At the DFT-HSE06 level, Ru_Ge in argutite (GeO2) (substitution level 1/16) shows a substitution energy of 1.97 eV.
According to SevenNet-0 (machine-learned potential), hexagonal U2Co3Ge in P63/mmc has a formation energy per atom of -0.41 eV/atom.
According to HSEsol, Bi substituting for Se in NbSn4S8Se2 in P-3m1 (1 in 6) (remark: doubtful: the cells may differ in a second way, such as a distortion that only some of them made, so their differences needn't come from the stated change) has a density of states within about 0.4 eV of the Fermi energy of 0.107 states/eV per atom.
At the DFT-PBEsol level, the (110) surface of Ta2VFe in P4/mmm (8.7 Å film) shows a specific surface energy of 2.88 J/m2.
According to DFT-r2SCAN, neutral Va_Al in rhombohedral Ag2CuAl2 in R-3m (35-atom cell, chemical potentials of the pure elements) has a ΔE_f of 1.01 eV.
According to r2SCAN-L, tetragonal Mg4TiPt5 in P4/mmm (remark: doubtful: it includes the strain energy of another functional's geometry) has a formation energy per atom of -0.88 eV/atom.
According to DFT-r2SCAN, neutral Va_N in tetragonal ZrTiN2 in I41/amd (32-atom cell, chemical potentials of the pure elements) has a ΔE_f of 3.27 eV.
At the MACE-MPA-0 (machine-learned potential) level, cubic TaWCr2 in Fm-3m (remark: without LO-TO splitting) shows a highest Γ-point phonon frequency of 274 cm^-1.
At the DFT-PBEsol level, the (100) surface of HgZn4Te5 in Imm2 (6.5 Å film) shows an electron affinity χ of 3.70 eV.
At the MACE-MPA-0 (machine-learned potential) level, Al_Zn (site 4 of 7) in monoclinic Zn7S4Se3 in Cm (substitution level 1/14) shows a substitution energy of -0.18 eV.
At the DFT-r2SCAN level, Hg substituting for Zn (site 3 of 4) in Zn4S3Se in R3m (1 in 16) shows a cell parameter a of 3.883 Å, a c lattice constant of 38.05 Å, an avg. dopant–NN distance (4 neighbors) of 2.520 Å and a lattice volume change on a per-atom basis of 1.814 %.
According to HSEsol, Ti3AuH3 in Pm-3n has a density of states within about 0.4 eV of the Fermi energy of 0.236 states/eV per atom.
At the DFT-PBEsol level, Cd substituting for Mg in MgHfZn2 in Fm-3m (1 in 8) shows a substitution energy of 0.34 eV.
At the DFT-HSE06 level, the (11-20) surface plane of trigonal InAlNSb in P3m1 (3.9 Å thick) (remark: doubtful: this k-mesh is coarse for a metal) shows an electron affinity χ of 3.26 eV.
According to DFT-PBEsol, MgZnSc4Se8 in F-43m has a hole effective mass m_h* harmonically averaged over directions of 0.333 m_e, a Hill-averaged shear modulus G_H of 22.09 GPa, an isotropic Young's modulus in the Voigt–Reuss–Hill (VRH) scheme of 59.51 GPa, a Γ-point frequency of the computational cell's topmost phonon branch of 300.4 cm^-1, a MgSc2Se4–ZnSc2Se4 mixing energy (Fd-3m endmembers as reference) of 2.332 meV atom⁻¹ and a Poisson's ratio ν_H in the Hill approximation of 0.347.
According to r2SCAN-L, trigonal Pd3PtP2Te6 in P-3m1 (remark: doubtful: it includes the strain energy of another functional's geometry) has a formation energy per atom of -0.18 eV/atom.
According to DFT-r2SCAN, Pt substituting for Sb in Cu3SbSe4 in I-42m (1 in 4) has a density of states within about 0.4 eV of the Fermi energy of 0.385 states/eV per atom.
According to DFT-HSE06, hexagonal YPt2Al3 in P6/mmm has a density of states within about 0.4 eV of the Fermi energy of 0.314 states/eV per atom.
At the r2SCAN+rVV10 level, the (001) surface plane of tetragonal CoNi2Al2 in I4/mmm (7.2 Å thick) shows a specific surface energy of 2.76 J/m2.
According to DFT-r2SCAN, Mg substituting for Ag (site 2 of 4) in Ag4Cu5 in P3m1 (25% Mg) has a density of states within about 0.4 eV of the Fermi energy of 0.285 states/eV per atom.
At the r2SCAN-L level, ZrP2O6F2 in P-3m1 (remark: doubtful: it includes the strain energy of another functional's geometry) shows a formation energy per atom of -2.78 eV/atom.
According to DFT-HSE06, the (10-11) surface plane of rhombohedral NaMnCl3 in R-3 (5.4 Å thick) has a net spin moment of 1.00 Bohr magnetons per atom.
At the DFT-PBEsol level, Zr_La in rhombohedral LaYSbBi in R3m (25% Zr substitution) shows a density of states within about 0.4 eV of the Fermi energy of 0.305 states/eV per atom.
According to DFT (LDA), neutral Va_As (site 3 of 4) in rhombohedral Ga4Al3P3As4 in R3m (42-atom cell, chemical potentials of the pure elements) (remark: doubtful: it includes the strain energy of another functional's geometry) has a ΔE_f of 3.84 eV.
At the r2SCAN-L level, B2PN in Amm2 (remark: doubtful: it includes the strain energy of another functional's geometry) shows a BN–BP mixing energy (Fmm2 endmembers as reference) of 402.6 meV atom⁻¹.
At the SCAN level, a neutral Cs vacancy (6-fold site) in Cs3CoH6 in Fm-3m (30-atom cell, from the pure elements) (remark: doubtful: it includes the strain energy of another functional's geometry) shows a ΔE_f of 1.62 eV.
At the DFT-HSE06 level, Sn_Sb in monoclinic Ca2ScSbO6 in P21/c (substitution level 1/4) (remark: doubtful: it includes the strain energy of another functional's geometry) shows a substitution energy of 2.79 eV.
According to r2SCAN+SOC, neutral Va_Sn in orthorhombic Si2GeSn in Ama2 (32-atom cell, chemical potentials of the pure elements) (remark: doubtful: it includes the strain energy of another functional's geometry) has a ΔE_f of 0.17 eV.
At the HSE12 level, the (110) surface of Pd2NiAu in P4/mmm (5.9 Å film) (remark: doubtful: the cells may be in different spin or electronic states, so their differences needn't come from the stated change) shows a workfunction of 4.64 eV.
At the DFT-HSE06 level, tetragonal KCaAs in P4/nmm shows a calculated band gap E_g of 2.04 eV.
According to DFT-HSE06, neutral Cr_Zr (site 3 of 3) in rhombohedral Zr6CrN7 in R-3m (42-atom cell, chemical potentials of the pure elements) (remark: doubtful: it includes the strain energy of another functional's geometry) has a ΔE_f of 3.04 eV.
At the r2SCAN+SOC level, P_Te (site 2 of 7) in trigonal Ti2Mo2SeTe7 in P3m1 (substitution level 1/21) shows a density of states within about 0.4 eV of the Fermi energy of 0.327 states/eV per atom.